Computed values

1. SrMgAg2In2 (P-3m1), (10-10) surface, 12.3 Å film: r²SCAN surface energy per unit area 0.9 J/m²
2. BaSrIrGa (R3m), (11-20) surface, 8.7 Å film: PET-OMAD-S (machine-learned potential) surface energy per unit area 0.5 J/m²
3. (100)-oriented orthorhombic AlGaN2 surface (No. 29), 13.6 Å film: r²SCAN surface energy per unit area 2.2 J/m²
4. (11-20)-oriented trigonal Zn2Au2MgSr surface (No. 164), 9.0 Å film: PET-OMAD-S (machine-learned potential) surface energy per unit area 0.9 J/m²
5. (010)-oriented orthorhombic CdMgO2 surface (No. 59), 4.5 Å film: HSE surface energy per unit area 0.7 J/m²
6. (111)-oriented cubic PtMn3 surface (No. 221), 6.2 Å film: mBEEF (remark: doubtful: it includes the strain energy of another functional's geometry) surface energy per unit area 1.3 J/m²
7. (10-10)-oriented rhombohedral Pd3Mo surface (No. 166), 7.9 Å film: HSE (remark: doubtful: it includes the strain energy of another functional's geometry) surface energy per unit area 1.9 J/m²
8. (101)-oriented tetragonal Co5Zr4Sc surface (No. 123), 9.2 Å film: r²SCAN surface energy per unit area 2.3 J/m²